{"compound": "MgBeSi2Sb4", "space_group": "I-4", "method": "strained cells' levels (r2SCAN, without spin-orbit coupling)", "hole deformation potential [eV]": 1.9}
{"compound": "InHg2CuS4", "space_group": "Pmn2_1, orthorhombic", "method": "Boltzmann equation in r2SCAN", "wave-like tunneling fraction of the lattice thermal conductivity at 300 K from the Boltzmann transport equation with r2SCAN [%]": 9.91, "average relative linewidth ⟨Γ/ω⟩ at 300 K from the r2SCAN phonon Boltzmann equation [%]": 3.66}
{"compound": "HfMnCl6", "space_group": "P-31c, trigonal", "method": "r2SCAN+U+rVV10", "calculated band gap Eg [eV]": 3.6}
{"compound": "VZr15O32", "space_group": "P1, triclinic", "method": "r2SCAN", "cell volume per atom [Å^3/atom]": 12}
{"compound": "TbNaO2", "space_group": "I4_1/amd, tetragonal", "method": "r2SCAN", "κph,a (300 K, r2SCAN BTE) [W/m·K]": 7.49, "b-axis κl at T = 300 K obtained by solving the BTE with the r²SCAN functional [W/m·K]": 7.49, "lattice thermal conductivity along [001] at 300 K obtained by solving the BTE with r2SCAN force constants [W/m·K]": 6.02, "phonon MFP at 50% of cumulative κL at 300 K from the Boltzmann transport equation with r2SCAN [nm]": 85.4, "isotope-pure κph at T = 300 K, averaged over directions (BTE, r2SCAN) [W/m·K]": 7.01, "τ_4ph⁻¹/τ_tot⁻¹ for heat-carrying modes (r2SCAN-BTE, T = 300 K) [%]": 22.8}
{"compound": "BeCu4Nd", "space_group": "P-6m2, hexagonal", "method": "anisotropic Eliashberg theory in PBEsol", "anisotropic Eliashberg Tc [K]": 1.8}
{"compound": "Na2CsP", "space_group": "Pmmn, orthorhombic", "method": "HSE06", "net magnetization [μB per atom]": 0.0}
{"compound": "hafnium silicon selenide (HfSiSe)", "space_group": "P4/nmm, tetragonal", "method": "r2SCAN", "heat of formation [eV/atom]": -1.1}
{"compound": "chalcopyrite silver aluminum disulfide", "method": "r2SCANh", "calculated band gap Eg [eV]": 3.2, "lab value": "band gap = 3.13 eV (chalcopyrite)"}
{"compound": "ScMoO2", "space_group": "C2/c", "method": "r2SCAN+U", "cell volume per atom [Å^3/atom]": 14}
{"compound": "Fe3Zr2Ge", "space_group": "P6_3/mmc, hexagonal", "method": "r2SCAN, for the best-conducting or the mean polarisation", "remark": "above a zero of ε1 at 0.39 eV that is too damped to count", "lowest plasmon excitation energy (polarization-averaged or polarized along the best-conducting direction) [eV]": 18.02}
{"compound": "HgAg2SiS4", "space_group": "I-42m, tetragonal", "method": "r2SCAN", "shear modulus G [GPa]": 17, "elastic modulus (E) [GPa]": 46}